DFT results

Ag substituting for Pt in SrCa3Pt [Pm-3m] (25% Ag) was studied in DFT-r2SCAN, where its density of states within about 0.4 eV of the Fermi energy equals 0.717 states/eV per atom. Within WC, Zn3LaCa2 (110) [P4/mmm, No. 123] (10.2 Å film) (remark: doubtful: it includes the strain energy of another functional's geometry) is found to have a surface formation energy of 1.0 J m⁻². S substituting for N (next to 2 Ge) in Y2ZnGeN4 [Pm] (1 in 16) was studied in DFT-r2SCAN (remark: doubtful), where its energy of substitution equals -1.8 eV. Within DFT-PBEsol, NbNaK2O4 (100) [I-4, No. 82] (8.6 Å film) is found to have a surface formation energy of 0.4 J m⁻². CdK2GeO4 (100) [I-4, No. 82] (5.9 Å film) was studied in DFT-PBEsol, where its calculated bandgap energy equals 2.2 eV. Cs2SCl4Br2 (101) [I4/mmm, No. 139] (11.9 Å film) was studied in TASK, where its ionization energy equals 6.2 eV. Within HSE06+D3(BJ), Pt4S3Se3Te2 [P1, No. 1] is found to have a density of states within about 0.4 eV of the Fermi energy of 0.154 states/eV per atom. Within DFT (LDA), a nanosheet of SnSSe [C2/c, No. 15] (3 layers) is found to have an ionization energy of 6.5 eV. Within DFT-HSE06, Y3LaS6 (010) [P2_1/m, No. 11] (4.0 Å film) is found to have a calculated minimum direct energy gap of 3.709 eV. Within SG4, the (100) surface of TiTa [P4/nmm] (8.2 Å film) is found to have a surface formation energy of 2.2 J m⁻². Within DFT-r2SCAN, neutral vanadium on the germanium site (next to 5 Ge, 3 Mo and 2 V) in MoV2Ge6 [C222, No. 21] (36-atom cell) is found to have a density of states within about 0.4 eV of the Fermi energy of 0.474 states/eV per atom. CGeSi3 [Imm2] was studied in PET-MAD-S 1.6 (machine-learned potential), where its formation enthalpy equals 0.2 eV per atom. Within DFT-PBEsol, Ga3InP2As2 (010) [Cm, No. 8] (4.0 Å film) is found to have an electron affinity χ of 3.7 eV. Within DFT-PBEsol, BiSnPt2 (100) [Pmmn, No. 59] (8.4 Å film) is found to have a surface formation energy of 1.0 J m⁻². Within HSE06+D3(BJ), Mn2NbS6 [C2/m, No. 12] is found to have a maximum atom-resolved spin moment of 3.469 μ_B. Within DFT (LDA), K2PbSSe [P21/m] (remark: doubtful: it includes the strain energy of another functional's geometry) is found to have a formation enthalpy of -0.9 eV per atom. The (311) surface of Mg2Si [Fm-3m] (17.2 Å film) was studied in N12, where its work function φ equals 3.6 eV. A film, in (001) orientation, of Sn2RhCa (about 15 Å thick, with In for the outermost Sn) was studied in rVV10, where its work function φ equals 4.1 eV. RbHS (11-20) [R3m, No. 160] (12.9 Å film) was studied in DFT-HSE06, where its calculated bandgap energy equals 3.9 eV. Within BEEF-vdW, O substituting for N (site 4 of 4) in Zr8N7 [C2/m] (1 in 14) is found to have a density of states within about 0.4 eV of the Fermi energy of 0.384 states/eV per atom. Within AM05, the (101) surface of CaTaGe [P4/nmm] (7.2 Å film) (remark: doubtful: it includes the strain energy of another functional's geometry) is found to have a surface formation energy of 1.8 J m⁻². A neutral In vacancy in GdCu4In [F-43m] (24-atom cell, from the pure elements) was studied in MACE-MPA-0 (machine-learned potential), where its E_form equals 1.5 eV. Within DFT-r2SCAN, PdZr6Se2 (10-10) [P-62m, No. 189] (6.4 Å film) is found to have a density of states within about 0.2 eV of the Fermi energy of 1.397 states/eV per atom. A magnesium atom occupying a silicon lattice site in TiSi2 [P3_212, No. 153] (1 in 18) was studied in rMS-RPBEl, where its density of states within about 0.4 eV of the Fermi energy equals 0.475 states/eV per atom. A (0001) film of CoNi2 (about 12 Å thick ({111} on the underlying cubic axes), with Cu for the outermost Ni) was studied in PBEsol+DMFT, where its max. long-lived d moment (PM state) equals 0.964 μ_B, its maximum short-time (τ = 0) d-shell moment equals 1.641 μ_B and its quasiparticle mass enhancement equals 2.369. Within HSEsol, a film, in (001) orientation, of W8Ta2Ti (about 14 Å thick (on the ordered crystal's own axes), with Nb for the outermost W) is found to have a density of states within about 0.2 eV of the Fermi energy of 0.553 states/eV per atom. A bismuth atom occupying a palladium lattice site (site 2 of 2) in Pd3CaBa2O6 [Fmmm, No. 69] (1 in 6) was studied in DFT-HSE06, where its calculated max. energy gap near EF equals 0.722 eV, its calculated electronic gap between occupied and empty levels equals 0.717 eV, its net spin magnetization integrated over the cell equals 1 μ_B and its maximum atom-resolved spin moment equals 0.146 μ_B. eta-Sn4Au (100) [Ccce, No. 68] (13.1 Å film) was studied in r²SCAN+SOC, where its work function φ equals 4.4 eV. An iron atom occupying a nickel lattice site in Al5Ni2Nb [C2/m, No. 12] (1 in 8) was studied in DFT-HSE06 (remark: doubtful), where its energy of substitution equals 1.7 eV. Within DFT-r2SCAN, a neutral Au-on-Pt antisite (site 3 of 3) in La4Pt3Au [Pmm2] (32-atom cell, from the pure elements) is found to have an E_form of 0.6 eV. Within rMS-RPBEl, Nb2Sr2O7 (110) [C2/m, No. 12] (16.9 Å film) is found to have an ionization energy of 6.0 eV. Zn5Rh6B [Immm, No. 71] was studied in DFT-PBEsol, where its bulk modulus K equals 211 GPa.